Q: What does r2SCAN+rVV10 give for C2H12Br4HgN6 (space group C2/c)?
A: The mercury electric field gradient (Vzz) is -16.7 ×10²¹ V/m², the (Vxx − Vyy)/Vzz at the Hg site is 0.36, the modulus of the mercury nuclear quadrupole coupling e²Qq/h is 156 MHz, the Hg NQR frequency ν_NQR (highest line) is 79.6 MHz and the carbon electric field gradient (Vzz) is 3.03 ×10²¹ V/m².